Calculated properties

r2SCAN gives interstitial O in a stack of amorphous Ta2O5 between TiN(001) electrodes with 5.2 more O per nm² (2.3 Å inside the electrode from interface 1, 8.6×10¹³ per cm²) (remark: one site in one model; the defect moves or rebonds away from this site; includes a wider rearrangement of the stack; only its sign was checked against measurements) a ΔΦe, positive for increasing effective work function of -0.07 eV.
r2SCAN gives F_O in the TiN(111)/m-HfO₂(001)/TiN(111) stack (distance to the outermost electrode plane 2.2 Å, interface 1, neighbours: 2 Hf, 1 Ti, sheet density 6.3×10¹³ cm⁻²) (remark: one site in one model; only its sign was checked against measurements) a ΔΦe, positive for increasing effective work function of -0.06 eV.
r2SCAN gives interstitial O in a stack with an a-Al₂O₃ dielectric, TaN(001) top and bottom electrodes and 4.8 extra O per nm² (3.3 Å into the electrode, measured from interface 1, 8.0×10¹³/cm²) (remark: one site in one model; only its sign was checked against measurements) a ΔΦe, positive for increasing effective work function of -0.01 eV.
HSE06 gives a Ti vacancy in a stack of monoclinic ZrO2(010) between TiN(001) electrodes with 5.5 more O per nm² (in the electrode, 4.3 Å from interface 1, coordinated by 6 N, 9.2×10¹³ cm⁻²) (remark: one site in one model; only its sign was checked against measurements) a ΔΦe, positive for increasing effective work function of 0.02 eV.
PBEsol gives Al on Pt's site in a stack of amorphous HfO2 between Pt(111) electrodes (in the electrode's outer plane at interface 1, at a site bonded to 1 O + 9 Pt, 9.9×10¹³ per cm²) (remark: one site in one model; only its sign was checked against measurements) a ΔΦe, positive for increasing effective work function of -0.04 eV.
LAK predicts that interstitial O in a stack with an a-HfO₂ dielectric, TaN(001) top and bottom electrodes and 4.8 extra O per nm² (2.2 Å from the outermost atomic plane of the electrode at interface 1, 8.0×10¹³ cm⁻²) (remark: one site in one model; only its sign was checked against measurements) has a ΔΦe, positive for increasing effective work function of 0.13 eV.
PBEsol predicts that a W vacancy in a stack of orthorhombic Hf0.5Zr0.5O2 between W(001) electrodes (in the electrode's outer plane at interface 1, at a site bonded to 2 Hf + 8 W, 7.5×10¹³ per cm²) (remark: one site in one model; the defect moves or rebonds away from this site; the oxide holds a little charge at the Fermi level; only its sign was checked against measurements) has a ΔΦe, positive for increasing effective work function of 0.25 eV.
r2SCAN gives an O vacancy in a stack of monoclinic HfO2(010) between Mo(110) electrodes (2.2 Å from the electrode's outer plane at interface 2, at a site bonded to 2 Hf + 1 Mo, 9.4×10¹³ per cm²) (remark: one site in one model; only its sign was checked against measurements) a ΔΦe, positive for increasing effective work function of -0.03 eV.
LAK gives Si_Al in the Mo(110)/a-Al₂O₃/Mo(110) stack (interface 1, a-Al₂O₃ side, 3.1 Å from the electrode's surface plane, site bonded to 4 O, 8.9×10¹³ /cm²) (remark: one site in one model; only its sign was checked against measurements) a ΔΦe, positive for increasing effective work function of -0.32 eV.
LAK gives La replacing Si in the W(110) / a-SiO₂ / W(110) stack with 1.8 O atoms per nm² in excess (3.0 Å from the electrode surface plane at interface 1, coordinated by 4 O, 8.8×10¹³ cm⁻²) (remark: one site in one model; the defect moves or rebonds away from this site; includes another atom's leaving its site; only its sign was checked against measurements) a ΔΦe, positive for increasing effective work function of -0.23 eV.
r2SCAN predicts that a W vacancy in a stack of monoclinic HfO2(010) between W(110) electrodes with 5.6 more O per nm² (in the interfacial atomic layer of the electrode at interface 1, 1 O and 10 W nearest neighbours, areal density 9.4×10¹³ cm⁻²) (remark: one site in one model; only its sign was checked against measurements) has a ΔΦe, positive for increasing effective work function of -0.09 eV.
LAK gives Al_Ta in a stack of (001)-oriented m-HfO₂ between (001)-oriented TaC electrodes (in the interfacial atomic layer of the electrode at interface 1, 5 C and 1 O nearest neighbours, areal density 7.5×10¹³ cm⁻²) (remark: one site in one model; includes another atom's leaving its site; another form of the defect shifts it differently; only its sign was checked against measurements) a ΔΦe, positive for increasing effective work function of 0.24 eV.